Calculated properties

formula, symmetry, functional, computed Eg^dir [eV]
AcBi2O4I, #123, HSE06, 2.38
CsFeTiO4 (cesium iron titanium oxide), #5, r2SCAN+U, 3.62